DFT results

With GGA-PBEsol, we obtain for PdAuNiSn2 [P3m1, No. 156] (ε_biax = +1% in the (10-10) plane) an electronic DOS in a window of about ±0.2 eV centered on the Fermi energy of 0.404 states/eV per atom, a strain energy of 1.282 meV/atom and an average in-plane normal stress (+ tensile, − compressive) of 1.269 GPa.
Calculations on TaVMo2 [C2/m, No. 12] with BEEF-vdW yield an electronic DOS in a window of about ±0.2 eV centered on the Fermi energy of 0.884 states/eV per atom and an average electron speed at the Fermi level of 5.054 10⁵ m/s.
With r2SCAN+rVV10, we obtain for Hf2CuRh [P4/mmm] an electronic DOS in a window of about ±0.2 eV centered on the Fermi energy of 0.905 states/eV per atom and an average electron speed at the Fermi level of 3.743 10⁵ m/s.
With BEEF-vdW, we obtain for BaPt3 [R-3m, No. 166] (-4.5% [11-20] uniaxial strain, lateral dimensions fixed) an electronic DOS in a window of about ±0.2 eV centered on the Fermi energy of 0.610 states/eV per atom, an average electron speed at the Fermi level of 5.061 10⁵ m/s, a strain energy of 35.19 meV/atom and a uniaxial stress (tension positive) of -9.914 GPa.
Calculations on TaPd3 [P63/mmc, No. 194] with r2SCAN meta-GGA yield an electronic DOS in a window of about ±0.2 eV centered on the Fermi energy of 0.465 states/eV per atom.
Calculations on TaN [P-62m, No. 189] (at a pressure of 6 GPa) with vdW-DF3-opt2 yield an electronic DOS in a window of about ±0.2 eV centered on the Fermi energy of 0.096 states/eV per atom.
With GGA-PBEsol, we obtain for Zr2AuAs4 [P-4m2, No. 115] an electronic DOS in a window of about ±0.2 eV centered on the Fermi energy of 0.254 states/eV per atom, a Hill-averaged shear modulus G_H of 53.17 GPa, a Young's modulus E in the Hill approximation of 139.1 GPa, an elastic stiffness coefficient c11 of 187.6 GPa, an elastic stiffness coefficient c12 of 98.40 GPa and an elastic stiffness coefficient c13 of 89.01 GPa.
With BEEF-vdW, we obtain for MoN [P63/mmc] (+1.5% uniaxial strain along [0001]) an electronic DOS in a window of about ±0.2 eV centered on the Fermi energy of 0.404 states/eV per atom, a strain energy of 4.445 meV/atom and a uniaxial stress (tension positive) of 9.403 GPa.